Calculated properties

Crystal, Symmetry, Case, Method, Result
Ti2S3 (titanium(III) sulfide), "R-3, #148", "cobalt-on-titanium substitution (Co_Ti) (site 2 of 3), on 1 of 12 sublattice sites", BLYP, density of states within about 0.4 eV of the Fermi level 0.640 states/eV per atom; spin polarisation near the Fermi level -3.41 %; largest spin moment on one atom 1.595 μB
Pt3CuAl2, P4/mmm, "Zn substituting for Cu, 1 in 4", BEEF-vdW, density of states within about 0.4 eV of the Fermi level 0.313 states/eV per atom
Pd6CuIn, P4/mmm, -, HSE06, density of states within about 0.4 eV of the Fermi level 0.593 states/eV per atom
IrRuLaP2, "P4/nmm, #129", "neutral hydrogen in an interstitial position (H_i), 30-atom host supercell", MS-PBEl, density of states within about 0.4 eV of the Fermi level 0.349 states/eV per atom
MnAl2, Fddd, "neutral Mn vacancy, 24-atom cell", HSE06, density of states within about 0.4 eV of the Fermi level 0.442 states/eV per atom; spin polarisation near the Fermi level -38.79 %; net spin moment of the cell 20.28 μB; largest spin moment on one atom 3.638 μB
AuY8Ge5, "I-4, #82", -, BEEF-vdW, density of states within about 0.4 eV of the Fermi level 0.576 states/eV per atom
Cu3Ni4Co, "P1, #1", -, PBEsol, density of states within about 0.4 eV of the Fermi level 1.107 states/eV per atom; spin polarisation near the Fermi level -52.55 %; largest spin moment on one atom 1.642 μB
AuTi4C2As, "P-6m2, #187", "copper-on-gold substitution (Cu_Au), on 1 of 4 sublattice sites", PBEsol, density of states within about 0.4 eV of the Fermi level 0.632 states/eV per atom
Al4Pt3Co, "Im-3m, #229", -, LDA, density of states within about 0.4 eV of the Fermi level 0.505 states/eV per atom; spin polarisation near the Fermi level -15.45 %; largest spin moment on one atom 0.602 μB
Ca3Ir4Sn4, I-42m, -, r²SCAN, density of states within about 0.4 eV of the Fermi level 0.446 states/eV per atom
Ga8PtY2, "P4/mmm, #123", -, HISS, density of states within about 0.4 eV of the Fermi level 0.293 states/eV per atom
In5ZnCa, "P4/mmm, #123", -, r²SCAN, density of states within about 0.4 eV of the Fermi level 0.390 states/eV per atom